Computed values

rhombohedral TlAgO₂ (space group R3̄m, #166) by r2SCAN → electron occupation of the 2p subshell per oxygen atom 5.0, centroid of the occupied O 2p PDOS (E_F = 0) -2.96 eV